First-principles data

Calculations on the 11 O atoms (those within 4 Å of the defect) at interstitial H (charge -1; as H on metal; nearest metals Ga at 1.6 Å, Ga at 1.8 Å, Ga at 2.6 Å, Zn at 2.7 Å and Zn at 3.4 Å) in amorphous InGaZnO4 of low density (5.24 g/cm³) with r2SCAN (remark: not checked against measurements; a learned potential made the glass; usually not the lowest form at this charge; without the cell's charged background, about 0.2 eV higher per unit of positive charge) yield an average defect-induced change in the initial-state O 1s binding energy of the same atoms of -0.16 eV.